When the gas-phase ion-pair formation e⁻ + Al(MeCp)Me → AlMe⁺ + MeCp⁻ + e⁻ is calculated with B2GP-PLYP-D3(BJ)//ωB97X-D3(BJ) (remark: not checked against measurements), the 0 K thermochemical threshold energy is 7.97 eV.
When the gas-phase dissociative electron attachment e⁻ + SnCl4(SMe2) → SnCl4⁻ + Me2S is calculated with ωB97M-V//ωB97X-D3(BJ) (remark: not checked against measurements), the 0 K thermochemical threshold energy is -1.95 eV.
When the gas-phase ion-pair formation e⁻ + GeHEt2 → GeHEt⁻ + C2H5⁺ + e⁻ is calculated with r2SCAN-D4//ωB97X-D3(BJ) (remark: not checked against measurements), the 0 K thermochemical threshold energy is 9.22 eV.
We ran r2SCAN-D4//ωB97X-D3(BJ) on the gas-phase ion-pair formation e⁻ + C2HF3 → CHF=CF⁺ + F⁻ + e⁻ (parent molecule: trifluoroethylene) (remark: not checked against measurements; a ground state's spin is unsure) and found that its 0 K thermochemical threshold energy is 11.94 eV.